compound, space group, method, result
CoFe2NiO12Sr4, "Cm, no. 8", r2SCAN+U, average Sr Bader charge 1.63 e; average Ni Bader charge 1.49 e; average Co Bader charge 1.75 e; average Fe Bader charge 1.96 e; average O Bader charge -1.14 e
K2CeMgS4, P2/m, DFT-HSE06, calculated E_g 2.3 eV
As2PS3Sc6, "C2/m, no. 12", DFT-r2SCAN, R at λ = 450 nm 31 %; R at λ = 550 nm 27 %; R at λ = 633 nm 24 %; R at λ = 650 nm 23 %
Eu2O4V, "C2/m, no. 12", r2SCAN+U, interband imaginary permittivity ε″ at 3 eV 0.68; interband imaginary permittivity ε″ at 5 eV 2.1
Zr5GeBi3, P63/mcm, DFT-r2SCAN, optical absorption per unit volume of a small spherical particle in water between 400 and 700 nm 14 μm²/μm³; optical absorption per unit volume of a small spherical particle in water between 700 and 1350 nm 4.5 μm²/μm³
O8PaTaTl2, "Cmmm, no. 65", DFT-r2SCAN, ΔE_f -2.3 eV per atom
PdBiSb, P213, DFT-r2SCAN, nearest-neighbour bond length d(Pd–Sb) 2.70 Å; nearest-neighbour bond length d(Pd–Bi) 2.80 Å
BaCo(PO4)2, C2/m, r2SCAN+U, 5p-projected electron count per Ba site in the occupied bands 6.0; occupied Ba 5p band centre relative to the VBM -10.11 eV; 3d-projected electron count per Co site in the occupied bands 6.9; occupied Co 3d band centre relative to the VBM -3.61 eV; 3p-projected electron count per P site in the occupied bands 1.0; occupied P 3p band centre relative to the VBM -5.02 eV
Au3Ga4GeLa2, "P-4m2, no. 115", DFT-r2SCAN, "5d-projected electron count per La site in the occupied bands 2.1; lanthanum 5d band centre (filled states only, Fermi level at zero) -2.50 eV; 4f-projected electron count per La site in the occupied bands 0.2; lanthanum 4f band centre (filled states only, Fermi level at zero) -1.88 eV; 5d-projected electron count per Au site in the occupied bands 9.5; gold 5d band centre (filled states only, Fermi level at zero) -5.30 eV"
LuSn2, Cmcm, DFT-r2SCAN, density of states at the Fermi energy 0.37 per eV per atom
BiGaMg14, "P-6m2, no. 187", DFT-r2SCAN, density of states at the Fermi level with spin-orbit coupling 0.35 per eV per atom
ScCo6Al5, Cmmm, DFT-r2SCAN, bulk modulus B 157 GPa
BaPdIn2Sn, I4mm, DFT-r2SCAN, ΔE_f -0.7 eV per atom
CuRh2Zn, "Cm, no. 8", DFT-r2SCAN, interband imaginary permittivity ε″ at 0.5 eV 125; interband imaginary permittivity ε″ at 0.75 eV 65; interband imaginary permittivity ε″ at 1 eV 42; interband imaginary permittivity ε″ at 1.25 eV 32; interband imaginary permittivity ε″ at 1.5 eV 29; interband imaginary permittivity ε″ at 2 eV 28
Cl6CuPdTl, "C2, no. 5", r2SCAN+rVV10, ΔE to next VB (same spin) 0.32 eV
ClI4Pa, "I4/m, no. 87", r2SCAN+rVV10, effective mass of electrons along the crystallographic c axis 3.5 mₑ